Simulation summary

formula; symmetry; system; theory; energy of formation [eV per atom]; lab value
C15 CaPd2; Fd-3m; -; r2SCAN meta-GGA; -0.7; -
ThCo2Ge2; I4/mmm; -; r2SCAN meta-GGA; -0.6; -
lithium; Fm-3m; NSP calculation; r2SCAN meta-GGA; 0.0; -
hexagonal Ge2Sb2Te5; P-3m1; -; HSE06+D3; -0.1; formation enthalpy -96.16 kJ/mol, or -0.1107 eV/atom (layered tetradymite-like, 298 K, silver-saturated, extrapolated from 455-505 K, EMF of galvanic cells)
Al2IrO6; P321; -; r2SCAN meta-GGA; -2.1; -
TiVC; Pnma; -; r2SCAN meta-GGA; -0.6; -
α-Ti2Be17; -; -; r2SCAN meta-GGA; -0.2; -
RuPt15Si8; F-43m; -; DFT (PBEsol); -0.8; -
ZnSnAsP; I212121; -; r2SCAN meta-GGA; -0.3; -
Co(H2PO2)Cl·H2O; Pbca; -; r2SCAN+rVV10; -1.1; -
SrLaCu4; Pmmm; -; r2SCAN meta-GGA; -0.1; -
GaSb(BO3)2; C2; -; HSE06 hybrid DFT; -2.1; -
TiNbGa; P63/mmc; -; r2SCAN meta-GGA; -0.5; -
CsAu3Si2; P6/mmm; -; r2SCAN meta-GGA; -0.1; -
LaB2C; R-3m; -; r2SCAN meta-GGA; -0.5; -
Ag3PTe4; Pmn21; -; r2SCAN+rVV10; 0.0; -